1. amorphous In-Zn oxide (In:Zn = 1:5), Zn atom (bonded to 4 O; 3.91 Å from the defect) at interstitial H (charge +1; as a hydroxyl; nearest metals Zn at 2.3 Å, Zn at 2.4 Å, Zn at 2.5 Å, Zn at 2.6 Å and Zn at 3.1 Å): HSE06 on r2SCAN geometries (remark: such values missed their lab check; a learned potential made the glass) C_Q(⁶⁷Zn) -19.8 MHz
2. amorphous Ga-Zn oxide (Ga:Zn = 1:5), Zn atom (bonded to 4 O; 3.91 Å from the defect) at an O vacancy holding two H (charge +2; as one H on metal and a hydroxyl; the missing O was bonded to 4 Zn; nearest metals Zn at 1.9 Å, Zn at 1.9 Å, Zn at 2.3 Å, Zn at 2.9 Å and Zn at 3.1 Å): DFT-r2SCAN (remark: such values missed their lab check; a learned potential made the glass) C_Q(⁶⁷Zn) -27.5 MHz, quadrupole asymmetry parameter η 0.26
3. amorphous Ga-Zn-O with Ga:Zn = 1:1, Zn atom (bonded to 4 O; 3.41 Å from the defect) at an O vacancy holding two H (charge 0; as two H on metals; the missing O was bonded to 2 Ga and 1 Zn; nearest metals Ga at 1.8 Å, Ga at 2.1 Å, Zn at 2.1 Å, Ga at 3.5 Å and Zn at 3.7 Å): LAK on r2SCAN geometries (remark: such values missed their lab check; a learned potential made the glass) C_Q(⁶⁷Zn) 16.5 MHz
4. amorphous Ga-Zn-O with Ga:Zn = 5:1, Zn atom (bonded to 4 O; 3.26 Å from the defect) at an O vacancy (charge 0; the missing O was bonded to 3 Ga; nearest metals Ga at 1.5 Å, Ga at 1.5 Å, Ga at 2.0 Å, Ga at 3.2 Å and Zn at 3.3 Å): HSE06 on r2SCAN geometries (remark: such values missed their lab check; a learned potential made the glass) C_Q(⁶⁷Zn) -17.0 MHz
5. amorphous In-Zn-O with In:Zn = 2:1, Zn atom (bonded to 4 O at 1.89 to 2.47 Å), defect-free, quenched sample 3: LAK on r2SCAN geometries (remark: such values missed their lab check; a learned potential made the glass) C_Q(⁶⁷Zn) 48.6 MHz
6. amorphous multicomponent oxide with In, Ga and Zn cations in a mole ratio of 3:2:1, Zn atom (bonded to 4 O at 1.90 to 2.09 Å), defect-free, quenched sample 6: LAK on r2SCAN geometries (remark: such values missed their lab check; a learned potential made the glass) C_Q(⁶⁷Zn) 22.2 MHz
7. amorphous Ga-Zn-O with Ga:Zn = 2:1, Zn atom (bonded to 4 O; 3.92 Å from the defect) at interstitial H (charge -1; as a hydroxyl; nearest metals Zn at 2.3 Å, Ga at 2.5 Å, Ga at 3.1 Å, Zn at 3.4 Å and Ga at 3.4 Å): LAK on r2SCAN geometries (remark: such values missed their lab check; a learned potential made the glass; metals trap two of the electrons) C_Q(⁶⁷Zn) 11.9 MHz
8. amorphous multicomponent oxide with In, Ga and Zn cations in a mole ratio of 1:2:1, Zn atom (bonded to 4 O; 3.94 Å from the defect) at an O vacancy (charge +2; the missing O was bonded to 1 In, 1 Ga and 1 Zn; nearest metals Ga at 1.9 Å, Zn at 2.1 Å, In at 3.0 Å, In at 3.1 Å and In at 3.4 Å): HSE06 on r2SCAN geometries (remark: such values missed their lab check; a learned potential made the glass; the structure isn't a minimum in HSE06; includes a lasting rearrangement of the glass) C_Q(⁶⁷Zn) 25.7 MHz
9. amorphous In-Zn-O with In:Zn = 1:2, Zn atom (bonded to 4 O; 3.51 Å from the defect) at an O vacancy (charge +2; the missing O was bonded to 1 In and 3 Zn; nearest metals Zn at 2.5 Å, In at 2.8 Å, Zn at 2.9 Å, Zn at 3.0 Å and Zn at 3.1 Å): HSE06 on r2SCAN geometries (remark: such values missed their lab check; a learned potential made the glass) C_Q(⁶⁷Zn) 11.0 MHz
10. amorphous Ga-Zn-O with Ga:Zn = 1:2, Zn atom (bonded to 4 O; 3.94 Å from the defect) at an O vacancy (charge +2; the missing O was bonded to 1 Ga and 3 Zn; nearest metals Zn at 2.1 Å, Ga at 2.3 Å, Zn at 2.5 Å, Zn at 2.7 Å and Zn at 2.9 Å): DFT-r2SCAN (remark: such values missed their lab check; a learned potential made the glass; includes a lasting rearrangement of the glass) C_Q(⁶⁷Zn) 27.1 MHz, quadrupole asymmetry parameter η 0.10
11. reduced-density amorphous InGaZnO4 (ρ = 5.24 g cm⁻³), Zn atom (bonded to 4 O; 3.18 Å from the defect) at interstitial H (charge +1; as a hydroxyl; nearest metals Zn at 2.4 Å, Zn at 2.4 Å, Zn at 2.7 Å, In at 2.8 Å and Ga at 2.9 Å): HSE06 on r2SCAN geometries (remark: such values missed their lab check; a learned potential made the glass; includes a lasting rearrangement of the glass) C_Q(⁶⁷Zn) -10.8 MHz
12. amorphous multicomponent oxide with In, Ga and Zn cations in a mole ratio of 2:3:1, Zn atom (bonded to 4 O; 3.45 Å from the defect) at an O vacancy (charge 0; the missing O was bonded to 2 Ga and 1 Zn; nearest metals Ga at 1.6 Å, Ga at 1.7 Å, Zn at 2.7 Å, Ga at 3.4 Å and Zn at 3.5 Å): LAK on r2SCAN geometries (remark: such values missed their lab check; a learned potential made the glass; the sign means little, as η is near 1) C_Q(⁶⁷Zn) 13.0 MHz
13. amorphous multicomponent oxide with In, Ga and Zn cations in a mole ratio of 1:3:6, Zn atom (bonded to 4 O; 3.42 Å from the defect) at an O vacancy with one H 4.0 Å away (charge -1; as H on metal; the missing O was bonded to 2 Ga and 2 Zn; the metals nearest to the vacant site are Ga at 1.3 Å, Zn at 1.8 Å, Zn at 2.0 Å, Zn at 3.1 Å and Ga at 3.6 Å): LAK on r2SCAN geometries (remark: such values missed their lab check; a learned potential made the glass; metals trap two of the electrons, and in HSE06 such forms are almost never as stable as charge +1; includes a lasting rearrangement of the glass) C_Q(⁶⁷Zn) 26.3 MHz
14. amorphous multicomponent oxide with In, Ga and Zn cations in a mole ratio of 1:1:4, Zn atom (bonded to 4 O; 3.92 Å from the defect) at an O vacancy (charge +2; the missing O was bonded to 1 Ga and 3 Zn; nearest metals Ga at 1.8 Å, Zn at 2.0 Å, Zn at 2.3 Å, Zn at 2.5 Å and Ga at 2.9 Å): DFT-r2SCAN (remark: such values missed their lab check; a learned potential made the glass; the sign means little, as η is near 1) C_Q(⁶⁷Zn) -10.8 MHz, quadrupole asymmetry parameter η 0.94
15. amorphous In-Zn oxide (In:Zn = 1:1), Zn atom (bonded to 4 O; 3.71 Å from the defect) at an O vacancy holding one H (charge -1; as H on metal; the missing O was bonded to 1 In and 2 Zn; nearest metals Zn at 1.8 Å, In at 2.4 Å, Zn at 2.4 Å, In at 3.4 Å and Zn at 3.7 Å): LAK on r2SCAN geometries (remark: such values missed their lab check; a learned potential made the glass; it may ionize in a larger cell; metals trap two of the electrons, and in HSE06 such forms are almost never as stable as charge +1) C_Q(⁶⁷Zn) 16.8 MHz
16. amorphous multicomponent oxide with In, Ga and Zn cations in a mole ratio of 2:1:3, Zn atom (bonded to 3 O and 1 H; to 4 O without the defect; 1.68 Å from the defect) at an O vacancy holding one H (charge -1; as H on metal; the missing O was bonded to 1 In and 3 Zn; nearest metals In at 1.6 Å, Zn at 2.0 Å, Zn at 2.0 Å, Zn at 2.2 Å and Zn at 3.1 Å): LAK on r2SCAN geometries (remark: such values missed their lab check; a learned potential made the glass; it may ionize in a larger cell; metals trap two of the electrons, and in HSE06 such forms are almost never as stable as charge +1) C_Q(⁶⁷Zn) 31.1 MHz